{"formula": "the reaction (CH3)3CNH2* → CH3C(CH2)(CH3)NH2* + H* on Mo(110) precovered with 2.3 (EtCp) per nm²", "case": "1.75 nm² cell", "xc": "rev-vdW-DF2", "remark": "this method missed its lab check on clean surfaces' barriers; any barrier to entering the layer is left out", "apparent activation energy relative to the gas-phase reactant [eV]": 0.03}
{"formula": "the reaction (CH3)2NNH2* → N(CH3)2* + NH2* on Ru(0001) precovered with 9.8 O per nm²", "case": "1.02 nm² cell", "xc": "rev-vdW-DF2", "remark": "this method missed its lab check on clean surfaces' barriers; any barrier to entering the layer is left out", "apparent activation energy relative to the gas-phase reactant [eV]": -1.31}